Computed values

## SrCoAuP (P4/nmm)
r2SCAN meta-GGA results
log moment slope with log volume: 1.00
hydrostatic bulk modulus: 79.3 GPa

## Ni3Rh2B2 (C2/m, monoclinic)
r2SCAN meta-GGA results
mean Bader charge (Ni): 0.12 e
mean Bader charge (Rh): -0.12 e
mean Bader charge (B): -0.06 e

## Mg8Ir2In (Cm, monoclinic)
r2SCAN meta-GGA results
plasma frequency: 4.00 eV
rms Fermi velocity: 5.81 ×10⁵ m/s
resistivity times mean free path: 18.9 ×10⁻¹⁶ Ω m²
lowest plasma frequency: 3.59 eV
highest plasma frequency: 4.40 eV
resistivity times mean free path along best axis: 15.5 ×10⁻¹⁶ Ω m²

## Th(SO4)2·9H2O (P21/m)
r2SCAN+rVV10 shifted to the HSE06 gap results
refractive index at long wavelengths: 1.54
electronic permittivity: 2.36
refractive index at 589 nm: 1.55
birefringence at long wavelengths: 0.022
birefringence at 589 nm: 0.022
Abbe number: 83

## Mg2MnAsO6 (P1, triclinic)
r2SCAN+U results
gap slope with pressure: -2.4 meV/GPa
theoretical gap slope with log volume: 0.42 eV
theoretical least direct gap slope with log volume: 0.51 eV
log moment slope with log volume: 0.31
hydrostatic bulk modulus: 176 GPa

## Y3Mg3PtCuGa (P-6)
r2SCAN meta-GGA results
electrons per atom (filled shells, Y 4d): 2.2
band centre from the Fermi level (filled shells, Y 4d): -1.89 eV
electrons per atom (filled shells, Pt 5d): 9.1
band centre from the Fermi level (filled shells, Pt 5d): -3.54 eV
electrons per atom (filled shells, Cu 3d): 9.8
band centre from the Fermi level (filled shells, Cu 3d): -3.09 eV

## Sc6MnGa5 (Immm, orthorhombic)
r2SCAN + SOC results
magnetic anisotropy constant: 0.099 MJ/m³
magnetic anisotropy energy: 0.14 meV per magnetic atom
spin magnetisation: 0.12 T

## EuSn (Cmcm, orthorhombic)
r2SCAN meta-GGA results
electrons per atom (filled shells, Eu 5d): 1.5
band centre from the Fermi level (filled shells, Eu 5d): -2.27 eV
electrons per atom (filled shells, Eu 4f): 6.9
band centre from the Fermi level (filled shells, Eu 4f): -0.31 eV
electrons per atom (filled shells, Sn 5s): 1.3
band centre from the Fermi level (filled shells, Sn 5s): -7.28 eV

## K3NaPt2O6 (C2/m, monoclinic)
r2SCAN meta-GGA results
mean Bader charge (K): 0.82 e
mean Bader charge (Na): 0.86 e
mean Bader charge (Pt): 1.48 e
mean Bader charge (O): -1.05 e

## Tl3Ge2Br2Cl5 (I4/mmm)
r2SCAN+rVV10 results
distance to the next valence band: 0.40 eV

## CaSnBi (Cmcm)
r2SCAN+rVV10 results
width of hyperbolic range: 0.00 eV
mean interband ε2 from 800 to 2500 nm: 35

## C32H32CuN2O10 (P-1, triclinic)
r2SCAN+rVV10 results
nearest neighbours (H–O): 0.98 Å
nearest neighbours (H–C): 1.08 Å
nearest neighbours (C–O): 1.23 Å
nearest neighbours (C–C): 1.34 Å
nearest neighbours (N–C): 1.34 Å
nearest neighbours (Cu–O): 1.96 Å